According to r2SCAN+rVV10, KPt2Se3 in R-3m (at 300 K) has a median group speed of heat-carrying modes in the direction of poorest heat conduction of 0.79 km s⁻¹ and a median heat-carrier lifetime in the least thermally conductive direction of 38 ps.